Task: estimate the SevenNet-l3i5 (machine-learned potential) result for MgZnSeTe (space group R3m) (remark: without LO-TO splitting).
Answer: top zone-centre optical mode 258 cm^-1

Q: What does HSEsol+SOC give for SrPdIrGe2 (space group I-4m2)?
A: The atomic volume is 18.7 Å³ per atom.